Calculated properties

| crystal | symmetry | case | method | energy of formation [eV per atom] |
|---|---|---|---|---|
| zirconium iron silicide (ZrFe4Si2) | P4_2/mnm | no spin | DFT (r2SCAN) | -0.2 |
| Mn2Ti2F15 | P21 | - | r2SCAN+U+rVV10 | -3.1 |
| zinc rhenium nitride (ZnRe2N4) | Pnnm | - | DFT (r2SCAN) | -0.2 |
| barium bismuth oxide (BaBi2O6) | P-31m | - | r2SCAN+rVV10 | -1.5 |
| Sc2RuSi2 | P4/mbm | - | DFT-PBEsol | -0.9 |
| Bi1 Ca1 Mo1 Na1 O6 | Pna2_1 | - | DFT (r2SCAN) | -2.2 |
| Bi2 C6 Hf6 In3 Ta1 | P-3m1 | - | r2SCAN+rVV10 | -0.8 |
| tungsten technetium germanide (WTc2Ge) | Fm-3m | - | DFT (r2SCAN) | -0.1 |
| Ba8Zr3Ta4O24 | Cmmm | - | DFT (r2SCAN) | -3.4 |
| mercury iridium oxide (Hg8Ir8O27) | P-4m2 | - | DFT (r2SCAN) | -0.7 |
| PaRhIr2Au2 intermetallic | C2/m | - | DFT (LDA) | -0.5 |
| yttrium iridium boride (YIr3B) | Pc | - | DFT (r2SCAN) | -0.7 |
| Al7 Ge9 Te8 | R3m | - | optB86b-vdW | -0.2 |
| Cu23O12 | P-3m1 | - | hybrid DFT (HSE06) | -0.5 |
| PdBi | Pmma | no spin | r2SCAN+rVV10 | -0.2 |
| cesium scandium sulfide (Cs7Sc15S18) | R-3 | - | r2SCAN+rVV10 | -1.9 |